Calculated properties

Task: estimate the HSE06 result for orthorhombic GeSi₂O₆ (C222, no. 21) (at 3 GPa).
Answer: theoretical band-gap energy 6.66 eV